Crystal & Symmetry & System & Method & Remark & Result \\
\hline
second intermediate in the aqueous cleavage of the Sc-O bond of Sc(OH)2(H2O)-OSi(OH)3 (a cluster model of a silicate of Sc) by H3PO4 & - & 3 further explicit waters, etchant at 1 mol/L, a path on which the metal first binds the new group; at this point: with the bond whole and a new group other than water on the metal & B3LYP-D4/C-PCM & - & internuclear distance of the scissile Sc–O bond to the leaving group 2.311 Å \\
the aqueous cleavage of the Si-H bond of SiH2(OH)-H by HF2⁻ & - & 3 further explicit waters, etchant at 1 mol/L, associative path & LC-ωPBE-D3(BJ)/SMD//B3LYP-D4 & this method missed its lab check & maximum Gibbs energy rise from the reactants or any minimum to a later transition state at 25 °C 61.4 kJ/mol; log10 k (Eyring, per bond, k in s⁻¹, 25 °C, 1 M etchant) 2.0 \\
dangling bond on an In atom bonded to two As and one O, close to the interface of In-terminated InAs(001) with HfO2 & - & 0.3 Å into the InAs from interface 1, the upper cation-terminated (001) face of InAs against HfO2, total charge +1, reaction: In-H → bare In + H in a nearby bond & DFT-r2SCAN & one path at one site in one model; the bonds that change differ from those named; only H's modes are counted, with one too many at the saddle; not checked against measurements & ZPE correction to the forward barrier (H) 0.005 eV; zero-point energy correction to the forward activation energy, with deuterium 0.004 eV; zero-point correction to the reverse barrier with hydrogen -0.017 eV; ΔE_ZPE,rev (D) -0.012 eV; ZPE correction to the reaction energy (H) 0.022 eV; change in reaction energy due to zero-point energy, deuterated 0.016 eV \\
glassy CaMgSi2O6 & - & reaction Mg-O + HF → Mg-F + H-O of one molecule with one Mg-O bond, for a single site chosen for its low-energy transition state, bond length 1.9 Å, the Mg under attack bound to 4 O and the departing O to 1 Si and 1 Mg at 141° to that bond & r2SCAN+rVV10 & this method missed its lab check on reaction energies; a learned potential made the glass; other bonds change too; the search is unsure in glasses with a metal; the molecule falls apart with no barrier; the attacked bond doesn't fully break & reaction energy relative to the gas-phase molecule and the pristine glass (negative = exothermic) -1.25 eV \\
2H-AlN & - & Zr_Al, defect charge -1, spin moment 2 μB, concentration 1·10²⁰ cm⁻³, neglecting scattering by free electrons and holes & r2SCAN + T-matrix and Boltzmann transport & this method missed its lab check on dopants that give free carriers; the defect's scattering is probably a little low; leaves out scattering by the defect's spin or reorientation & ⟨τph-def⁻¹⟩ at 2 THz (IFC perturbation only) 1.4 ns⁻¹; ⟨τph-def⁻¹⟩ at 3 THz (IFC perturbation only) 10 ns⁻¹; ⟨τph-def⁻¹⟩ at 4 THz (IFC perturbation only) 56 ns⁻¹; ⟨τph-def⁻¹⟩ at 6 THz (IFC perturbation only) 210 ns⁻¹; ⟨τph-def⁻¹⟩ at 8 THz (IFC perturbation only) 130 ns⁻¹; ⟨τph-def⁻¹⟩ at 12 THz (IFC perturbation only) 110 ns⁻¹ \\
reaction Ir(C2H4)2Cp(g) + 2 H2(g) → Ir(s) + 5/6 CpH(g) + 11/6 C2H4(g) + 7/6 CH4(g) & - & - & rev-vdW-DF2 & this method missed its lab check, putting depositions too far uphill & electronic contribution to the reaction energy -1.47 eV; ΔrG at 200 °C, pi = 1 bar for every gas -2.14 eV; ΔrG at 300 °C, pi = 1 bar for every gas -2.31 eV; ΔrG at 400 °C, pi = 1 bar for every gas -2.48 eV \\
reaction Zr(cyclo[C(CH2)CHCHCHCH])(CH3O)(MeCp)(CH3)* → Zr(CH3O)(MeCp)(CH3)* + cyclo[C(CH2)CHCHCHCH]* on Si-terminated ZrSi2(021) (axes c < a < b) & - & - & RPBE//rev-vdW-DF2 & this method puts whole depositions too far uphill & reaction energy with each species adsorbed separately 0.06 eV \\
α-cristobalite SiO2(101) surface with 4.9 single silanol groups per nm² & - & band of the rock of CH3 bonded to C (mixed with the wag of CH2 bonded to C and Mo; the lower in wavenumber of 2 such; one mode per cell) at the reacting site after the step O-MoCl4* + BEt3 → O-MoEtCl3* + BEt2Cl (earlier: MoCl5 binds at O-H and loses Cl as HCl), 1.6 nm² supercell & r2SCAN+rVV10 & the product may have lower forms & band composition (share of the assigned motion) 45 % \\
baddeleyite-type HfO2 & - & Nb_Hf, charge 0, spin 1/2, about C1 symmetry, nucleus: Hf with 7 O at 2.05 to 2.24 Å, 3.4 Å from the atom with the most spin & PBEsol on HSE06 geometries & hardly checked against measurements for such a metal; the isotropic part lacks core polarization & A_iso(¹⁷⁷Hf) 5.61 MHz; ¹⁷⁷Hf anisotropic hyperfine parameter b (A∥ = a + 2b) 0.64 MHz \\
periclase (MgO) & - & Pd_Mg, charge -1, spin 1/2, about D4h symmetry, nucleus: O with 5 Mg at 1.99 to 2.12 Å and 1 Pd at 2.24 Å, 2.24 Å from the atom with the most spin, mean of 4 alike & r2SCAN on HSE06 geometries & in a test radical the isotropic part was over 25% off the all-electron value & isotropic part of the ¹⁷O hyperfine tensor -50.6 MHz; ¹⁷O anisotropic hfi parameter (A∥ − a)/2 -11.3 MHz \\
reaction AlH3(N(CH3)3)* → AlH3* + N(CH3)3* on Al/Ir-terminated IrAl(110) precovered with 6.8 Cl per nm² & - & 1.02 nm² surface supercell & r2SCAN+rVV10//rev-vdW-DF2 & the same calculation in rev-vdW-DF2 missed its lab check on clean surfaces' barriers; any barrier to entering the layer is left out & transition-state level on the energy profile, with the gas-phase reactant as zero -2.60 eV \\
O interstitial in amorphous In-Ga-Zn-O (In:Ga:Zn = 3:1:1) & - & site whose q = 0 relaxed structure is a peroxide, cation distances 1.99 Å (Zn) and 2.18 Å (In) for one O, 2.15, 2.24 and 2.64 Å (all In) for the other & DFT-r2SCAN & a learned potential made the glass; not checked against measurements, and a related check on crystals missed; one site in one model; includes a lasting rearrangement of the glass & trap level Et − Ev (0/-2) 0.75 eV \\
a Ga vacancy with added H near the interface of pseudomorphic Al0.25Ga0.75N on GaN(0001) & - & 4.2 Å into the Al0.25Ga0.75N from interface 1, the Ga face, (0001), of GaN against Al0.25Ga0.75N & DFT-HSE06 & one site in one model; the defect moves or rebonds away from this site & total spin magnetic moment (q = +2) 0.00 μ_B; nearest-neighbor distance of the H atom, to N, charge state +2 1.066 Å; atomic charge of H in the intrinsic atomic orbital basis, charge state +2 0.30 e \\
β-Ga2O3 & - & (Li_Ga + Cl_O) complex, charge +1, spin 1, on the Ga site with 4 O at a mean 1.84 Å and the O site with 3 Ga at a mean 1.91 Å, about Cs symmetry, nucleus: Ga with 6 O at 1.93 to 2.07 Å, 1.99 Å from the atom with the most spin, mean of 2 alike & DFT-HSE06 & the isotropic part lacks core polarization & principal value of A(⁶⁹Ga) closest to zero -28.7 MHz; ⁶⁹Ga principal hyperfine coupling constant (second largest in magnitude) -28.8 MHz; ⁶⁹Ga principal hyperfine coupling constant (largest in magnitude) -29.5 MHz \\
amorphous GaZnO_x (Ga/Zn = 2/1) & - & Zn atom (bonded to 4 O; 3.07 Å from the defect) at interstitial H (charge -1; as a hydroxyl; nearest metals Ga at 2.4 Å, Zn at 2.5 Å, Zn at 3.1 Å, Ga at 3.1 Å and Zn at 3.2 Å) & DFT-r2SCAN & such values missed their lab check; a learned potential made the glass; it may ionize in a larger cell; metals trap two of the electrons; the sign means little, as η is near 1 & ⁶⁷Zn quadrupole coupling constant (C_Q) 23.6 MHz; quadrupolar asymmetry 0.90 \\
Au & Fm-3m & Mo migration by the vacancy mechanism, on Au's site, paired with a vacancy of Au & optB86b-vdW on r2SCAN geometries & the same calculation in r2SCAN missed its lab check on differences between solutes & Q with thermal equilibrium vacancies 2.02 eV; Ea for diffusion at constant cv 1.41 eV \\
near-interface V_P at the HfO2/InP(001) interface, In-terminated & - & 2.0 Å into the InP from interface 2, the lower cation-terminated (001) face of InP against HfO2, at a site bonded to 4 In & TASK & one site in one model; the same calculation in HSE06 missed its lab check & spacing of the (q/q−1) and (q+1/q) charge transition levels, U_eff = ε(q/q−1) − ε(q+1/q), at q = +2 -0.46 eV \\
3-atom Co nanocluster on the clean (10-10) face of wurtzite-type ZnO & - & unreacted with the surface & DFT-PBEsol & the same calculation in r2SCAN+rVV10 missed its lab check; rests on an intact structure that is metastable against reacting with the surface & ΔE(upright or heaped − flat-lying) 1.10 eV \\
aqueous cleavage of the Ge-Ge bond of Ge(OH)2-Ge on an edge of a ten-atom cage cut from germanium and capped with H, as on a (100) face (a cluster model of germanium) by OH⁻ & - & 3 additional explicit water molecules, 1 M etchant, associative mechanism & PBE0-D3(BJ)/SMD//B3LYP-D4 & this method missed its lab check; the change with temperature is unreliable; ωB97M-V's barriers for Ge and SiGe are far above those from measured etch rates & log10 k (Eyring, per bond, k in s⁻¹, 80 °C, 1 M etchant) 0.2 \\
HfZrO4 & Cmmm & Pt on Hf's site & DFT-HSE06 & spin-orbit coupling matters here, and is left out; less sure for a partly filled d or f shell; a charge may not be stable; the host's gap may be too narrow & trap level Et − Ev (0/-1) 3.30 eV; trap depth Ec − Et (0/-1) 2.05 eV; trap level Et − Ev (-1/-2) 3.41 eV; trap depth Ec − Et (-1/-2) 1.95 eV \\
amorphous SiO_x network with stoichiometry x = 1.75 (represented by Si40O70) & - & reaction Si-O + HBr → Si-Br + H-O of one molecule with one Si-O bond, precursor state, intact molecule beside a representative 1.63 Å bond in a 137° Si–O–Si bridge, target Si bound to 4 O, departing O to 2 Si & r2SCAN+rVV10 & the glass is a bond-switching model & net Bader charge of the silicon atom under attack 3.26 e; net atomic charge of the leaving O from Bader analysis -1.63 e; atoms-in-molecules (AIM) net charge of the molecule's bromine -0.12 e; QTAIM charge of the transferred H atom 0.16 e \\
B1 MgO in which 1 Mg atoms are replaced by B and 1 O atoms by N, in 16 formula units & - & energetically preferred among the configurations studied, no residual stress, space group No. 8 (Cm), a ≤ b ≤ c (pseudocubic), monodomain at 0 K with strain held fixed & DFT (LDA) & the same calculation in r2SCAN+rVV10 missed its lab check; r2SCAN+rVV10 misses the rise in permittivity seen in real (Be,Mg)O films & mean zero-frequency dielectric permittivity ε(0) 9.81; static dielectric constant along a 9.57; static κ along the b axis 9.93; static εr along c 9.93 \\
pre-reaction complex of the gas-phase ligand exchange In(C2H5)2(CH3) + Zn(C2H5)2 → In(C2H5)3 + Zn(C2H5)(CH3) & - & 2S+1 = 1 & ωB97X-D3(BJ) & - & In-C bond length (bond that breaks during the reaction) 2.17 Å; Mayer bond order (MBO) of the In–C bond cleaved during the reaction 1.01; Zn-C bond length (bond that breaks during the reaction) 1.99 Å; Mayer bond order (MBO) of the Zn–C bond cleaved during the reaction 0.92; In-C bond distance (bond that forms during the reaction) 2.80 Å; MBO(In–C) for the bond formed during the reaction 0.08 \\
the reaction Ru(CH3)Cp(CO)2* → Ru(cyclo[CCHCHCHCH])(CH3)(CO)2* + H* on Ru(0001) precovered with 6.3 CH3 per nm² & - & 1.59 nm² cell & harmonic transition-state theory on r2SCAN+rVV10//rev-vdW-DF2 & the same calculation in rev-vdW-DF2 missed its lab check on clean surfaces' barriers; the layer rearranges into a higher form than its reference, and a lower one may exist; the search may have missed a lower arrangement of the layer; may be too fast, as any rise to the separated fragments isn't counted & 200 °C forward rate constant, log10(k/s⁻¹) 8.6; 300 °C forward rate constant, log10(k/s⁻¹) 9.3; 400 °C forward rate constant, log10(k/s⁻¹) 9.9 \\
bond cleavage in N2O* to yield NO* and N* on Rh(111) with an acetylacetonate adlayer of 1.9 ligands nm⁻² & - & 1.57 nm² cell, acac: acetylacetonate & optB88-vdW//rev-vdW-DF2 & not checked against measurements & reaction energy with each species adsorbed separately -1.83 eV \\
Ruddlesden-Popper Ba3Hf2O7 & - & (001) film at -2% biaxial strain, space group Ccce & DFT-PBEsol & not checked against measurements & strain energy referenced to the fully relaxed, stress-free cell 146.2 meV per formula unit; in-plane stress (σxx + σyy)/2 (tensile positive) -5.8 GPa \\
Ni2Al3 & P-3m1 & Rh migration by the vacancy mechanism, on Ni's site, paired with a vacancy of Ni & optB86b-vdW on r2SCAN geometries & not checked against measurements & Eb(solute–vacancy), with Eb > 0 for attraction 0.04 eV \\
adsorbate-free In2O3(111) (bixbyite) & - & ligand transfer O* + CF4 → O-CF3* + F*, which hands F to a top In atom (originally bonded to 5 O), surface unit cell of 1.78 nm² & RPBE//r2SCAN+rVV10 & not checked against measurements; the ligand ends on another atom & intrinsic activation energy (relative to the adsorbed reactant) 2.59 eV; ETS relative to the separated reactants 2.80 eV; Eb,rev 3.88 eV; effective barrier, defined as the largest rise from any state to a later state 2.80 eV \\
glassy InGaZnO4 & - & reaction In-O + HF → In-F + H-O of one molecule with one In-O bond, reaction product at a typical 2.13 Å bond, attacked In 6-fold coordinated by O, leaving O bound to 1 Ga and 2 In at 98° and 136° to the bond & r2SCAN+rVV10 & a learned potential made the glass; other bonds change too; the molecule falls apart with no barrier; the attacked bond doesn't fully break & In(attacked)–O(leaving) distance 2.44 Å; distance from the molecule-derived F to the attacked In site 2.11 Å; d(F_molecule–H_transferred) 3.38 Å; distance between the leaving-group oxygen and the transferring hydrogen 1.00 Å \\
bare Cu(100) substrate & - & ordered monolayer of the alcohol C8H18O (R-OH → RO* + ½ H2, R = octyl), 4.51 × 10¹⁴ molecules/cm², 2 per cell & rev-vdW-DF2 & this kind of calculation missed its lab check & monolayer height, measured from the uncoated surface's highest atom to the molecules' highest atom with H omitted 9.5 Å \\
monoclinic ZrO2 & P21/c & Cl on O's site next to interstitial H, charge +1, spin 1/2, on the O site with 3 Zr at a mean 2.09 Å, about C1 symmetry, nucleus: Zr with 6 O at 2.11 to 2.27 Å and 1 Cl at 2.44 Å, with the most spin & r2SCAN on HSE06 geometries & not checked against measurements; this charge is never the stable one & ⁹¹Zr quadrupole coupling constant CQ -35.5 MHz \\
polar Pca2₁ Hf0.5Zr0.5O2 containing Na on 6.25% of cation sites together with compensating O-site vacancies on 4.69% of O sites & - & no applied stress, random alloy modelled by one Hf15Zr15Na2O61 SQS, single-domain, axis convention: 1 the longest axis, 3 parallel to P on the fluorite-referenced branch & r2SCAN+rVV10 & - & clamped-ion e33 0.47 C/m2; internal-relaxation part of the piezoelectric stress coefficient e33 -1.03 C/m2; clamped-ion elastic stiffness constant c33 431 GPa \\